Calculations on monoclinic Pt2Se10Zr3 [C2/m, #12] with r2SCAN+D3(BJ) yield a formation energy from the elements of -1.10 eV/atom.